wz-GaN:Ca,Zr with 16.7% Ca and 16.7% Zr as percentages of all cation sites, (0001) film at 0% biaxial strain, one quasi-random Ga32Ca8Zr8N48 cell; r²SCAN+rVV10; N effective coordination number 3.6; d_mean(N), bond length 1.998 Å
amorphous oxide of In and Ga in the atomic ratio 2:1, O atom (bonded to 2 In and 1 Ga; 3.68 Å from the defect) at an O vacancy holding two H (charge +2; as one H on metal and a hydroxyl; the missing O was bonded to 2 In and 1 Ga; nearest metals Ga at 1.9 Å, In at 2.2 Å, In at 2.2 Å, In at 3.4 Å and In at 3.7 Å); HSE06 on r²SCAN geometries (remark: such values missed their lab check; a learned potential made the glass); oxygen-17 quadrupolar coupling C_Q 6.06 MHz
clean InAs(110), reaction Ga(C2H5)3(g) → Ga(C2H5)2* + C2H5* (dissociative adsorption; Ga(C2H5)2 goes to the As atom and C2H5 to the In atom) at two bonded surface atoms (bare In and bare As), 1.57 nm² cell; ωB97M-V//r²SCAN+rVV10 (remark: not checked against measurements); precursor-state adsorption energy before reaction (negative = bound) -1.36 eV; reaction energy with the separated reactants as the zero of energy, to the product -1.48 eV
amorphous oxide of In and Ga in the atomic ratio 3:1, O atom (bonded to 3 In; to 4 In without the defect; 2.67 Å from the defect) at interstitial H (charge -1; as a hydroxyl; nearest metals In at 2.3 Å, In at 2.4 Å, In at 2.7 Å, In at 2.9 Å and In at 2.9 Å); LAK on r²SCAN geometries (remark: such values missed their lab check; a learned potential made the glass; metals trap two of the electrons, and in HSE06 such forms are almost never as stable as charge +1); oxygen-17 quadrupolar coupling C_Q 3.35 MHz
ligand redistribution NiHCl(g) + AlH3(g) → NiH2(g) + AlH2Cl(g); collision-limit rate theory on PBE0-D3(BJ)//ωB97X-D3(BJ) (remark: not checked against measurements; no saddle was found, and the real rate may be far lower; a ground state's spin is unsure; the pair may be trapped as a complex); upper limit to log₁₀ k at 100 °C (high-pressure limit, k in cm³ molecule⁻¹ s⁻¹) -9.3; upper limit to log₁₀ k at 200 °C (high-pressure limit, k in cm³ molecule⁻¹ s⁻¹) -9.3; upper limit to log₁₀ k at 300 °C (high-pressure limit, k in cm³ molecule⁻¹ s⁻¹) -9.3; upper limit to log₁₀ k at 400 °C (high-pressure limit, k in cm³ molecule⁻¹ s⁻¹) -9.2
gaseous Cu(nacnac)(NCMe)⁺, doublet, rearranged, cation of: (acetonitrile)(N,N'-dimethyl-2,4-pentanediiminato)copper; ωB97X-D3(BJ); zero-point energy 6.551 eV
amorphous In-Ga-Zn oxide (In:Ga:Zn = 2:1:3), Zn atom (neighbours O at 1.97, 2.10, 2.12 and 2.14 Å; H at 1.65 Å; nearest metal Zn at 2.67 Å; 1.65 Å from the defect) at an O vacancy holding one H (charge -1; as H on metal; the missing O was bonded to 1 In and 3 Zn; nearest metals In at 1.6 Å, Zn at 2.0 Å, Zn at 2.0 Å, Zn at 2.2 Å and Zn at 3.1 Å); LAK on r²SCAN geometries (remark: such values missed their lab check; a learned potential made the glass; it may ionize in a larger cell; metals trap two of the electrons, and in HSE06 such forms are almost never as stable as charge +1); ⁶⁷Zn C_Q -23.9 MHz; ηQ 0.70
reaction Ni(CH2CHCH2)(Cp)* → Ni(Cp)* + CH2CHCH2* on Ni/Si-terminated NiSi(111) precovered with 1.7 CH2CHCH2 per nm², 1.16 nm² cell; r²SCAN+rVV10//rev-vdW-DF2 (remark: the same calculation in rev-vdW-DF2 missed its lab check on clean surfaces' barriers; only an estimate, as no saddle converged); energy barrier for the surface reaction from the adsorbed initial state 0.46 eV; transition-state energy referenced to the vapor-phase reactant -1.57 eV